## In2SnGeTe4 in P-1, P-1 order
PBEsol results
ΔE_f: -0.2 eV/atom

## monoclinic Hg2Mg2S3Te in Cm
vdW-DF3-opt1 results
remark: doubtful: it includes the strain energy of another functional's geometry
ΔE_f: -0.7 eV/atom